Computed values

With ωB97M-V//ωB97X-D3(BJ), we obtain for the gas-phase insertion Si(CH3)3(N(CH3)2) + GeH2 → CH3GeH2Si(CH3)2N(CH3)CH3 an Eckart-barrier tunneling enhancement factor at the highest saddle point at 100 °C of 1.1, an Eckart-barrier tunneling enhancement factor at the highest saddle point at 200 °C of 1, an Eckart-barrier tunneling enhancement factor at the highest saddle point at 300 °C of 1 and an Eckart-barrier tunneling enhancement factor at the highest saddle point at 400 °C of 1.
Calculations on the gas-phase abstraction Ru(CH2CHCH2)2(cod) + OH → Ru(cyclo[CH2CH2CHCHCH2CHCHCH])(CH2CHCH2)2 + H2O (cod: 1,5-cyclooctadiene) with ωB97M-V//ωB97X-D3(BJ) yield an Eckart-barrier tunneling enhancement factor at the highest saddle point at 100 °C of 1, an Eckart-barrier tunneling enhancement factor at the highest saddle point at 200 °C of 1, an Eckart-barrier tunneling enhancement factor at the highest saddle point at 300 °C of 1 and an Eckart-barrier tunneling enhancement factor at the highest saddle point at 400 °C of 1.
With ωB97M-V//ωB97X-D3(BJ), we obtain for the gas-phase ligand exchange TaH3Cp2 + SiH2Cl2 → TaH2Cp2Cl + SiH3Cl an Eckart-barrier tunneling enhancement factor at the highest saddle point at 100 °C of 1, an Eckart-barrier tunneling enhancement factor at the highest saddle point at 200 °C of 1, an Eckart-barrier tunneling enhancement factor at the highest saddle point at 300 °C of 1 and an Eckart-barrier tunneling enhancement factor at the highest saddle point at 400 °C of 1.
Calculations on the gas-phase protolysis WO(CH3O)Cl3 + CH3OH → WO(CH3O)2Cl2 + HCl with ωB97M-V//ωB97X-D3(BJ) yield an Eckart-barrier tunneling enhancement factor at the highest saddle point at 100 °C of 1, an Eckart-barrier tunneling enhancement factor at the highest saddle point at 200 °C of 1, an Eckart-barrier tunneling enhancement factor at the highest saddle point at 300 °C of 1 and an Eckart-barrier tunneling enhancement factor at the highest saddle point at 400 °C of 1.